Simulation summary

Calculations on an interstitial Ni atom next to substitutional In in elemental silicon (net magnetization 0 μB (q = +1), 1 μB (q = 0)) with DD-r²SCAN yield a trap level E_t − E_v (+1/0) of 0.15 eV and a trap depth E_c − E_t (+1/0) of 1.00 eV. Calculations on an additional cobalt atom in the amorphous TiSi₂O₆ matrix (lowest-energy site per supercell, averaged over supercells) with r²SCAN+rVV10 on r²SCAN geometries (remark: not checked against measurements; a learned potential made the glass; charge or spin leaves the guest in some cells; an electronic state is unsure) yield a trap level E_t − E_v (0/-1) of 3.67 eV. Calculations on Pt at the Li position in ferroelectric lithium metaniobate with HSE (remark: spin-orbit coupling matters here, and is left out; a less sure level; less sure for a partly filled d or f shell; the host's gap is unsure) yield a trap level E_t − E_v (+4/+3) of 0.85 eV, a trap depth E_c − E_t (+4/+3) of 4.28 eV, a trap level E_t − E_v (+3/+1) of 3.32 eV, a trap depth E_c − E_t (+3/+1) of 1.81 eV, a trap level E_t − E_v (+1/-1) of 3.56 eV and a trap depth E_c − E_t (+1/-1) of 1.57 eV. With PBEsol on r²SCAN geometries, we obtain for an additional rhodium atom in the amorphous Sc₂O₃ matrix (lowest-energy site per supercell, averaged over supercells) (remark: not checked against measurements; a learned potential made the glass) a trap level E_t − E_v (+3/+2) of 1.41 eV, a trap level E_t − E_v (+2/+1) of 1.49 eV and a trap level E_t − E_v (+1/-1) of 2.49 eV. Calculations on Co on Mg's site in MgZn7Se8 (F-43m) (an ordered alloy) with r²SCAN with HSE06 band edges (remark: not converged with the cell's size; a charge may not be stable; less sure for a partly filled d or f shell; the host's gap may be too narrow; this method missed its lab check) yield a trap level E_t − E_v (+1/0) of 0.11 eV and a trap depth E_c − E_t (+1/0) of 2.38 eV. Calculations on Zn on Ga's site in luzonite Ga3AlAs4 (P-43m) (an ordered alloy) with r²SCAN with HSE06 band edges + a hydrogenic model with r²SCAN's band mass (remark: this method missed its lab check) yield a trap level E_t − E_v (0/-1) of 0.04 eV and a trap depth E_c − E_t (0/-1) of 1.63 eV. With r²SCAN+rVV10, we obtain for Hf on W's site beside O on Se's site in free-standing monolayer 2H-WSe2 (remark: depends on the cell's size; such values missed their lab check) a trap level E_t − E_v (+1/0) of -0.21 eV, a trap depth E_c − E_t (+1/0) of 1.91 eV and a position of the +1/0 defect transition level relative to E_vac of -5.55 eV. With HSE, we obtain for P at the Si position next to N at the O position in hafnium(IV) silicate (I4₁/amd) (energetically preferred configuration in each charge state) (remark: not checked against measurements) a trap level E_t − E_v (+1/0) of 1.70 eV, a d(E_T − E_V)/dp, +1/0 level of -6 meV/GPa and a rate of change with pressure of E_C − E_T for the (+1/0) level of 31 meV/GPa. Calculations on Co at the Ga position in β-gallia (Ga site type: 6 × O at mean 2.00 Å, spin polarization 1 μB at q = +1 and 0 μB at q = 0) with HISS (remark: the spin is unsure; this method missed its lab check) yield a trap level E_t − E_v (+1/0) of 1.14 eV and a trap depth E_c − E_t (+1/0) of 4.25 eV. Calculations on P on Se's site in zinc-blende ZnSe (F-43m) (net spin 0 μB at charge +1 and 1 μB at charge 0) with HSE yield a trap level E_t − E_v (+1/0) of 0.21 eV and a trap depth E_c − E_t (+1/0) of 2.21 eV. Calculations on a Cu vacancy next to Cl at the O position in dicopper oxide (Pn-3m) (energetically preferred configuration in each charge state) with HSE (remark: one charge would lose its carrier to a band; not checked against measurements) yield a trap level E_t − E_v (0/-1) of 2.06 eV, a d(E_T − E_V)/dp, 0/-1 level of -58 meV/GPa and a rate of change with pressure of E_C − E_T for the (0/-1) level of 82 meV/GPa. With HSE, we obtain for a Zn vacancy next to Sn at the Zn position in zinc monoxide (energetically preferred configuration in each charge state) (remark: not checked against measurements) a trap level E_t − E_v (+2/+1) of 0.11 eV, a d(E_T − E_V)/dp, +2/+1 level of -14 meV/GPa and a rate of change with pressure of E_C − E_T for the (+2/+1) level of 30 meV/GPa. With HSE, we obtain for Hf on Al's site next to a vacancy of Al in θ-Al2O3 (C2/m) (in its lowest form at each charge) (remark: its two charges lie on unlike sites or axes; not checked against measurements) a trap level E_t − E_v (-1/-2) of 2.02 eV, a d(E_T − E_V)/dp, -1/-2 level of -18 meV/GPa and a rate of change with pressure of E_C − E_T for the (-1/-2) level of 63 meV/GPa. Calculations on Rh at the Ga position in CuAu-I ordered In₀.₅Ga₀.₅As (P-4m2) (net magnetization 1 μB (q = +1), 2 μB (q = 0)) with HISS (remark: the spin is unsure; this method missed its lab check) yield a trap level E_t − E_v (+1/0) of 0.18 eV and a trap depth E_c − E_t (+1/0) of 0.76 eV. Calculations on Mn on Ga's site next to interstitial F in wurtzite GaN (P63mc) (in its lowest form at each charge) with r²SCAN (remark: not checked against measurements) yield a trap level E_t − E_v (+1/0) of 0.43 eV, a d(E_T − E_V)/dp, +1/0 level of 4 meV/GPa and a rate of change with pressure of E_C − E_T for the (+1/0) level of 32 meV/GPa. Calculations on an interstitial Pt atom in silicon carbodiimide nitride (Aea2) with r²SCAN with HSE06 band edges (remark: a lower state may be missing; spin-orbit coupling matters here, and is left out; less sure for a partly filled d or f shell; the host's gap may be too narrow) yield a trap level E_t − E_v (0/-2) of 3.62 eV and a trap depth E_c − E_t (0/-2) of 2.16 eV.